Simulation summary

N$_{3}$NbTi$_{2}$ in Immm / optB88-vdW / formation energy: -1.8 eV per atom
Ga$_{5}$In$_{3}$Sb$_{8}$ in I-4m2 / PET-OMat-S (machine-learned potential) / formation energy: -0.1 eV per atom
FeBe3 in P4/mmm / r2SCAN-L (remark: not the ground state; doubtful: it relaxed to a cell whose proportions differ from the given one's by over 8%) / formation energy: -0.2 eV per atom
AgGaPd in P-6m2 / hybrid DFT (HSE06) / formation energy: -0.4 eV per atom
BaCsSb in P4/nmm / PET-OMat-S+D3(BJ) (machine-learned potential) / formation energy: -0.7 eV per atom
HfPdTiZr in P4mm / AM05+SOC (remark: doubtful: it includes the strain energy of another functional's geometry) / formation energy: -0.3 eV per atom
Cl$_{2}$HgSb$_{2}$Te$_{2}$ in C2/m / rSCAN (remark: doubtful: it includes the strain energy of another functional's geometry) / formation energy: -0.4 eV per atom
Cu$_{4}$In$_{2}$ScTi in P4/mmm / DFT (r2SCAN) / formation energy: -0.3 eV per atom
PdSr$_{2}$ in I4/mmm / LAK / formation energy: -0.4 eV per atom
Cr$_{2}$Sb$_{2}$Sr in P-3m1 / DFT-LDA / formation energy: 0.1 eV per atom
LiCaCl3 in R3c / DFT (r2SCAN) / formation energy: -2.5 eV per atom
Cs4BiAsSb4 in Fmm2 / hybrid DFT (HSE06) / formation energy: -0.4 eV per atom
AlHgInTe$_{4}$ in I-4 / hybrid DFT (HSE06) / formation energy: -0.5 eV per atom
Mg2Sc2MoWO8 in C2/m / r2SCAN+D3(BJ) (remark: not the ground state; doubtful: the cells may be in different spin or electronic states, so their differences needn't come from the stated change) / formation energy: -2.8 eV per atom
BCu3Mg in Amm2, no. 38 / SCAN (remark: doubtful: it includes the strain energy of another functional's geometry) / formation energy: 0.2 eV per atom
SrNiCu2 in R3m / DFT (r2SCAN) / formation energy: 0.0 eV per atom
CuMgSrZn in R3m / BEEF-vdW / formation energy: -0.2 eV per atom
Si$_{6}$Ti$_{2}$W in C222 / DFT (PBEsol) / formation energy: -0.6 eV per atom
Cu$_{4}$LaZn in F-43m / r2SCAN+SOC / formation energy: -0.2 eV per atom
As$_{2}$BaMg in P-6m2 / PET-OMAD-S (machine-learned potential) / formation energy: -0.7 eV per atom
MgHg4S4Se in R3m / PBEsol+D3(BJ) / formation energy: -0.5 eV per atom
GePdY$_{2}$ in Amm2 / DFT (r2SCAN) / formation energy: -1.0 eV per atom
Mg$_{3}$Rh$_{4}$Ta in R-3m / DFT (r2SCAN) / formation energy: -0.7 eV per atom
BiInNa$_{2}$Se$_{4}$ in P2/m / DFT (r2SCAN) / formation energy: -0.9 eV per atom
Hf$_{2}$NbPt in Fm-3m / DFT (PBEsol) / formation energy: -0.5 eV per atom
IrPdTi$_{6}$ in I4/mmm / rVV10 / formation energy: -0.4 eV per atom
AlB2-type HfB2 in P6/mmm / hybrid DFT (HSE06) (remark: doubtful: it includes the strain energy of another functional's geometry) / formation energy: -1.1 eV per atom; vs observed: formation enthalpy -329 kJ/mol, or -1.14 eV/atom (298 K)
S$_{4}$SeTeY$_{4}$ in C2/m / r2SCAN+rVV10 (remark: doubtful: it includes the strain energy of another functional's geometry) / formation energy: -2.3 eV per atom
Co$_{2}$RuV in P4/mmm / DFT-LDA / formation energy: -0.2 eV per atom
TaSi4C4Sn in P3m1 / RPA@r2SCAN (remark: doubtful: it includes the strain energy of another functional's geometry) / formation energy: 0.1 eV per atom
TiCoSi in P4/nmm / SevenNet-l3i5 (machine-learned potential) / formation energy: -0.8 eV per atom
CoIn$_{2}$NiSb$_{2}$ in R3m / DFT (r2SCAN) / formation energy: -0.1 eV per atom